Be$_3$HgZn$_2$Te$_6$ in P3m1, Cl incorporated on the Te sublattice (Cl$_\text{Te}$) (next to 3 Be and 1 Zn), substituted fraction x = 1/18 by MS1 (remark: doubtful: it includes the strain energy of another functional's geometry) → substitution energy 1.13 eV
SrPdO3 in Cmcm by DFT-r2SCAN → hole mass (harmonic mean over directions) 2.143 m_e, shear modulus (Hill average) 76.93 GPa, Young's modulus (Hill average) 197.6 GPa, Poisson's ratio (Hill average) 0.284, longitudinal speed of sound in a polycrystal 6.254 km/s, transverse speed of sound in a polycrystal 3.434 km/s
(100)-oriented LaO$_2$ surface in P$\bar{1}$, 8.8 Å thick by rMS-RPBEl (remark: doubtful: it includes the strain energy of another functional's geometry) → surface energy 0.39 J/m2
CrFePt6 in No. 123, ruthenium-for-iron substitution, substituted fraction x = 1/4 by DFT-r2SCAN → lattice constant a 3.903 Å, lattice constant c 7.813 Å, mean distance from the doped site to its 12 nearest neighbours 2.764 Å, change in volume per atom 0.555 %
Sr$_2$LaMg$_3$Pd$_6$Hg$_3$ in F222 by MS2 (remark: doubtful: it includes the strain energy of another functional's geometry) → formation energy -0.54 eV/atom
(001)-oriented TaRhP surface in Pnma, 3.6 Å thick by r2SCAN+D3(BJ)-ATM → work function 3.99 eV
GeBiTe$_3$ in P$\bar{1}$, neutral vacant Te site (Va$_\text{Te}$) (6-fold site), 30-atom supercell, referenced to the pure elements by SevenNet-0 (machine-learned potential) (remark: doubtful: it includes the strain energy of another functional's geometry) → formation energy 0.64 eV
(0001)-oriented Mg$_3$Zr$_4$ surface in P6$_3$/m, 12.4 Å thick by DFT-r2SCAN → surface energy 1.33 J/m2
Mg$_4$RhPd$_2$Au in R$\bar{3}$m by DFT-PBEsol → lowest optical phonon at the zone centre (negative if imaginary) 78.36 cm⁻¹
AgBS$_2$, thin film exposing the (100) face, thickness t ≈ 13 Å (ordered-cell indices), Se substitution at the outermost S sites by DFT-r2SCAN → ionization energy 5.75 eV
α-NiS in P63/mmc, (10-10) surface, 8.8 Å film by DFT (LDA) → surface energy 0.93 J/m2
Co$_6$BSn$_2$ in Fm$\bar{3}$m by SevenNet-0 (machine-learned potential) → formation energy -0.10 eV/atom